First-principles data

| formula | symmetry | functional | remark | formation energy [eV/atom] |
|---|---|---|---|---|
| ordered In₀.₇₅Ga₀.₂₅P | Pm | GGA-PBEsol | - | -0.2 |
| Rb3Tl2InO6 | C2/m | GGA-PBEsol | - | -1.2 |
| BaBi2Al2O7 | R32 | HSE | - | -2.3 |
| Ti2MoAl | P4/mmm | r²SCAN | - | -0.4 |
| Ba₄TeO₃ | Pm3̄m | r²SCAN | - | -2.1 |
| CoNi4 | Immm | SOGGA | - | 0.0 |
| Cs3TaSeTe3 | R3m | GGA-PBEsol | - | -0.9 |
| Ba₂Ca₂As₂O | I4/mmm | HSE | - | -1.8 |
| ordered In₀.₆Al₀.₄As₀.₄Sb₀.₆ | R3m | r²SCAN | - | -0.3 |
| HfNb₂TaC₄ | Pmm2 | PET-OMat-S (machine-learned potential) | - | -0.7 |
| Ca₂CuAuZn₄Sn₂ | Amm2 | r²SCAN | - | -0.4 |
| Zr₂CAs | P6₃/mmc | BEEF-vdW | - | -1.0 |
| Nb₇Ir | I4/mmm | HSE | - | -0.3 |
| Ti₄RhAg | P4/mmm | rev-vdW-DF2 | - | -0.3 |
| ZrNiSi | C2/m | r²SCAN | - | -0.8 |
| ordered HfPtSe₃.₅Te₀.₅ | Pm | SG4 | doubtful: it includes the strain energy of another functional's geometry | -0.8 |
| FeCo₅Ge₂ | I4/mmm | MACE-MPA-0 (machine-learned potential) | - | -0.1 |
| Cu₂HgSnS₂Te₂ | Fmm2 | r²SCAN | - | -0.3 |
| Ga₃AlN₃P | P3m1 | SCAN+rVV10 | - | -0.5 |
| Ni6SiGa | P4/mmm | HSE | doubtful | -0.4 |
| ScZr₂MgN | P4/mmm | PET-OMat-S (machine-learned potential) | - | -0.8 |
| SrNb₂Ir₂ | I4/mmm | vdW-DF3-opt2 | - | -0.4 |
| Ta₃VPd₄ | I4mm | GGA-PBEsol | - | -0.3 |
| Zr₂PtS₄Se₂ | P3m1 | rVV10 | - | -1.2 |